Zr3O (#182), (0001) facet
functional: r²SCAN
adsorption energy of whole NH3 in r2SCAN: -1.05 eV

Mo6Fe3NiN2 (#4), (110) facet
functional: r²SCAN
adsorption energy of whole NH3 in r2SCAN: -1.30 eV

ZrInAl (#141), (001) facet
functional: r²SCAN
adsorption energy of whole NH3 in r2SCAN: -1.02 eV

Zr2PS2 (#166), (0001) facet
functional: r²SCAN
adsorption energy of whole NH3 in r2SCAN: -0.06 eV

La2YO3 (#164), (10-12) facet
functional: r²SCAN
adsorption energy of whole NH3 in r2SCAN: -0.99 eV

Ba2AlGe2 (#72), (010) facet
functional: r²SCAN
adsorption energy of whole NH3 in r2SCAN: -0.58 eV

SrNiIn4 (#63), (112) facet
functional: r²SCAN
adsorption energy of whole NH3 in r2SCAN: -0.79 eV

ZnGa3 (#221), (111) facet
functional: r²SCAN
adsorption energy of whole NH3 in r2SCAN: -0.35 eV

Ti3NbIn2 (#65), (010) facet
functional: r²SCAN
adsorption energy of whole NH3 in r2SCAN: -1.09 eV

Au2AsP2 (#12), (111) facet
functional: r²SCAN
adsorption energy of whole NH3 in r2SCAN: -1.11 eV

V2FeB2 (#127), (201) facet
functional: r²SCAN
adsorption energy of whole NH3 in r2SCAN: -1.17 eV

Tb3InS (Pnma), (103) surface
functional: r²SCAN
adsorption energy of whole NH3 in r2SCAN: -1.16 eV

Y8P3S4 (#12), (010) facet
functional: r²SCAN
adsorption energy of whole NH3 in r2SCAN: -0.91 eV

LaSnO (#129), (102) facet
functional: r²SCAN
adsorption energy of whole NH3 in r2SCAN: -0.86 eV

Eu2Si (#62), (001) facet
functional: r²SCAN
adsorption energy of whole NH3 in r2SCAN: -0.69 eV

CrB-type NbB, (111) facet
functional: r²SCAN
adsorption energy of whole NH3 in r2SCAN: -1.23 eV